DFT results

P2 Rh5 Sc2(101) (space group P4/mmm), terminated by P over half a plane of Rh and ScRh / r2SCAN / vacuum work function: 4.74 eV
Ba2InO3F (space group P4/nmm), self-trapped electron / r2SCAN (remark: no self-trapped carrier was found) / self-trapping energy: 0.00 eV
Cr1 In1 O4(001) (space group Cmcm), terminated by half a plane of In over O / r²SCAN+U / average surface stress (f_xx + f_yy)/2 (positive in tension): -0.5 N/m
O8 Si1 Zr3 (space group I-42m), N substitutional on O (N_O), Wyckoff position 8i (0.2, 0.2, 0.42), at the chemical potential limit that most favours the defect / r²SCAN with HSE06 band edges / midgap formation energy: 1.41 eV
O8 Sn1 Sr6 (space group Fm-3m), N substitutional on O (N_O), Wyck. 24e, frac. coords [0.21, 0, 0] / r²SCAN with HSE06 band edges (remark: further charges may be stable) / number of singly occupied orbitals in the +3 charge state: 2 / number of singly occupied orbitals in the +1 charge state: 2 / number of singly occupied orbitals in the 0 charge state: 1 / number of singly occupied orbitals in the -1 charge state: 0.00
SrIrSi2 (space group Cmcm), (010) surface, ending in Sr over Ir and, on the other side, ending in Si over Si / r2SCAN / γ_avg: 1.43 J m⁻² / directionally averaged mean tensile surface stress f: 1.1 N/m
Al3 As2 Cu1 Se2(114) (space group P-4m2), terminated by Al3 As2 Cu1 Se2 over Al3 As2 Cu1 Se2 / r2SCAN / unoccupied surface-state position below the conduction band edge: 0.53 eV / average surface stress (f_xx + f_yy)/2 (positive in tension): 0.6 N/m
Ga2 Mg1 N4 Si1(110) (space group I-42m), terminated by N over 2 Ga, from the bulk band edges / r2SCAN / ionisation energy: 6.54 eV
Cu7 La1 O12(100) (space group Im-3), terminated by LaCu₃O₄ over 2 O, from the bulk band edges / r2SCAN / electron affinity χ: 4.32 eV
Cu3PSe2S2 (space group Pmn21), Cu vacancy, site 2a at 0 0.17 0 / r²SCAN with HSE06 band edges / (0/−) acceptor level above the valence band: 0.06 eV / (0/−) acceptor level below the conduction band: 1.51 eV
antiperovskite Ca₃SnO(210), terminated by CaSn over Ca₂O, from the bulk band edges / HSE06 / electron affinity χ: 2.84 eV
Ca3 La2 Si4(010) (space group P2₁/c), terminated by CaLa over Si, from the bulk band edges / r2SCAN / ionisation energy: 2.49 eV